[RPBE] TiNiSi2 (Pmmn), (001) surface, 4.8 Å film: near-Fermi-level density of states (DOS, window half-width ≈ 0.2 eV) = 0.607 states/eV per atom
[LDA] Ge₂SiC (P3m1), (112̄0) slab, 5.3 Å film (remark: doubtful): near-Fermi-level density of states (DOS, window half-width ≈ 0.2 eV) = 0.199 states/eV per atom
[PBEsol] TaGe₂Sb (R3m), (112̄0) slab, 7.3 Å film: near-Fermi-level density of states (DOS, window half-width ≈ 0.2 eV) = 0.434 states/eV per atom
[r2SCAN] B2 MgAg (Pm-3m), (110) surface, 13.9 Å film: near-Fermi-level density of states (DOS, window half-width ≈ 0.2 eV) = 0.343 states/eV per atom
[LDA] TiOBr (Pmmn), sheet, 2 layers: near-Fermi-level density of states (DOS, window half-width ≈ 0.2 eV) = 0.562 states/eV per atom
[rev-vdW-DF2] FeCo2 (P-6m2), (11-20) surface, 7.3 Å film: near-Fermi-level density of states (DOS, window half-width ≈ 0.2 eV) = 0.977 states/eV per atom, spin polarisation near the Fermi level = -61.49 %, maximum local spin moment = 2.885 Bohr magnetons
[LDA] rhombohedral elemental antimony, (0001) slab, 14.7 Å film (remark: doubtful): near-Fermi-level density of states (DOS, window half-width ≈ 0.2 eV) = 0.125 states/eV per atom
[optB86b-vdW] titanium monosilicide (TiSi), (100) slab, about 7 Å thick, with Nb for the outermost Ti: near-Fermi-level density of states (DOS, window half-width ≈ 0.2 eV) = 0.662 states/eV per atom
[r2SCAN] Zr₂SiGe (P2₁/m), (010) slab, 7.7 Å film: near-Fermi-level density of states (DOS, window half-width ≈ 0.2 eV) = 0.453 states/eV per atom
[PBEsol] dizirconium silicide (Zr₂Si) (I4/mcm): near-Fermi-level density of states (DOS, window half-width ≈ 0.2 eV) = 0.504 states/eV per atom
[LDA] Hf3Zr2N5 (Immm), (010) surface, 4.5 Å film: near-Fermi-level density of states (DOS, window half-width ≈ 0.2 eV) = 0.456 states/eV per atom
[PBEsol] LiLu₂Pt (Fm3̄m), (110) slab, 9.6 Å film: near-Fermi-level density of states (DOS, window half-width ≈ 0.2 eV) = 0.860 states/eV per atom
[PBE] TiRh (P6̄m2), (112̄0) slab, 7.1 Å film: near-Fermi-level density of states (DOS, window half-width ≈ 0.2 eV) = 1.497 states/eV per atom
[PBEsol] lutetium monoselenide (LuSe), (110) slab, about 10 Å thick, with Pb for the outermost Lu: near-Fermi-level density of states (DOS, window half-width ≈ 0.2 eV) = 0.472 states/eV per atom
[PBE] Ta₂TiC₃ (P3̄m1), (101̄0) slab, 10.9 Å film: near-Fermi-level density of states (DOS, window half-width ≈ 0.2 eV) = 0.311 states/eV per atom
[LDA] TaNbCN (Cm), (010) slab, 4.5 Å film: near-Fermi-level density of states (DOS, window half-width ≈ 0.2 eV) = 0.687 states/eV per atom
[PBEsol] α-LiBi, (110) slab, 14.2 Å film: near-Fermi-level density of states (DOS, window half-width ≈ 0.2 eV) = 0.433 states/eV per atom
[PBE] AlCu (R-3m), (10-10) surface, 5.6 Å film: near-Fermi-level density of states (DOS, window half-width ≈ 0.2 eV) = 0.380 states/eV per atom
[PBE] Zr2Ga (I4/mcm): near-Fermi-level density of states (DOS, window half-width ≈ 0.2 eV) = 0.941 states/eV per atom
[r2SCAN] HfZrN (Cmmm), (100) slab, 3.7 Å film: near-Fermi-level density of states (DOS, window half-width ≈ 0.2 eV) = 0.771 states/eV per atom
[optB86b-vdW] Ag2CuSn (P21/m): near-Fermi-level density of states (DOS, window half-width ≈ 0.2 eV) = 0.248 states/eV per atom
[r2SCAN] NiAgCu₂ (I4̄m2), (100) slab, 5.5 Å film: near-Fermi-level density of states (DOS, window half-width ≈ 0.2 eV) = 0.623 states/eV per atom
[PBE] ZrCu₂Cd (Fm3̄m), (110) slab, 4.5 Å film: near-Fermi-level density of states (DOS, window half-width ≈ 0.2 eV) = 0.850 states/eV per atom
[PBE] CsCl-type cobalt monoaluminide: near-Fermi-level density of states (DOS, window half-width ≈ 0.2 eV) = 0.447 states/eV per atom, ⟨vF⟩ = 3.081 10⁵ m/s